Within r2SCAN on HSE06 geometries, Zr_Hf in ferroelectric orthorhombic HfO2 (charge -1, spin 1/2, about C1 symmetry, nucleus: O with 3 Hf at 2.12 to 2.24 Å and 1 Zr at 2.22 Å, 2.22 Å from the atom with the most spin) (remark: the electron may be partly the host's own) is found to have a ¹⁷O quadrupole coupling constant of 1.21 MHz and a Voronoi atomic spin population ρ of 0.067 electrons.

W_i in alpha-Al2O3 (charge +2, spin 1, about S6 symmetry, nucleus: O with 4 Al at 1.81 to 1.98 Å, 4.47 Å from the atom with the most spin, mean of 6 alike) was studied in r2SCAN on HSE06 geometries, where its ¹⁷O quadrupole coupling constant equals 2.09 MHz and its Voronoi atomic spin population ρ equals 0.001 electrons.